Simulation summary

[HfF₂(OH)₂(H₂O)₂] species in an aqueous medium, singlet state, octahedral geometry; B3LYP-D4/C-PCM with 12 explicit outer waters; av. Hf–F bond distance 2.040 angstrom; d_avg(Hf–OH) 2.004 angstrom; mean Hf–O(aqua) distance 2.298 angstrom; number of hydrogen bonds donated to outer-sphere water molecules 6; count of accepted hydrogen bonds from outer-sphere water 5